| compound | case | method | WBI_min(Fe–O_carboxyl) | Fe–O(ligand carboxyl) Wiberg bond order (max.) | minimum iron–water Wiberg bond index | largest Wiberg index between iron and any aqua ligand |
|---|---|---|---|---|---|---|
| [Fe(C₂O₄)(H₂O)₄]⁺ cation in water | octahedral, sextet, ligand bound by 2 carboxyl O; ligand, in any protonation state: oxalate | ωB97M-V/SMD//B3LYP-D4 with no outer waters | 0.37 | 0.40 | 0.21 | 0.23 |